When the recoil ejection of F from the surface of F-modified Al(110) (2.2 F nm⁻² added to the bare surface) (7.01 eV F recoil perpendicular to and away from the surface, outermost site, 1 F–Al surface bond, cell area 0.90 nm², 0 K, one run) is calculated with r2SCAN molecular dynamics, the maximum force opposing ejection of the F atom is 3.67 eV/Å, the height gained by the fluorine atom at the force maximum is 0.36 Å, the exit angle relative to the surface normal as the fluorine breaks free is 0 deg, the kinetic energy of the outgoing fluorine atom transverse to the surface normal as it comes free is 0.00 eV, the kinetic energy in the slab upon escape of the fluorine atom is 0.16 eV and the largest slab-atom displacement at the moment the ejected F comes clear is 0.78 Å.